{"compound": "NbTiSr2O6", "space_group": "P4/mmm, no. 123", "method": "LDA", "remark": "without LO-TO splitting", "highest zone-center phonon [cm⁻¹]": 786}